Calculated properties

| crystal | case | theory | remark | EB(Zn 2p3/2) − EB(substrate Zn 2p3/2) [eV] |
|---|---|---|---|---|
| hydroxyl-terminated wurtzite ZnO(0001) with bridging OH at a surface density of 5.6 nm⁻² | surface Zn atom (bonded to 4 O; 1.3 Å below the adsorbate-free surface's top heavy atom) beside the adsorbed product of the step O-H* + GaCl3 → O-GaCl2* + HCl, adsorbed at a surface density of 0.92 × 10¹⁴ per cm² | PBEsol ΔSCF on r2SCAN+rVV10 geometries | its lab check passed, but had no case like this; the slab has an unscreened polarization field; the slab's own field lowers the top's lines by roughly 0.2 eV against the substrate's; the product may have lower forms | 0.59 |